First-principles data

According to PBE, barium tin oxide (BaSnO3) in Imma has a D_calc of 6.919 g/cm3, a nearest-neighbor distance averaged over all atoms of 2.260 Å, a unit-cell edge length a of 5.910 Å, a b-axis length of 8.358 Å, a c of 5.910 Å and a mean distance d_avg of the 6 nearest atoms from the Sn site of 2.089 Å. In the lab, BaSnO3 (Pm-3m) shows a density of 7.24 g/cm³.